Calculated properties

With LDA, we obtain for orthorhombic BeZnO2 in Pmn21 a cell volume per atom of 9 Å^3/atom.